| Compound | Case | Functional | Remark | Built-in voltage (Φ_Bn,top − Φ_Bn,bottom)/q at D = 0 [V] |
|---|---|---|---|---|
| a shorted capacitor of polar (Pca21) Hf0.5Zr0.5O2 (001) between W(110) electrodes | 8 cation planes thick, ordered alloy, bcc W strained to fit the film, abrupt single-domain model, polarization counted from cubic fluorite, with Ta in place of all the outermost cations and 1/2 O added for each outermost cation at its top interface | TASK on r2SCAN+rVV10 geometries | not checked against measurements; such voltages were far off in lab checks, mostly with the wrong sign | -0.09 |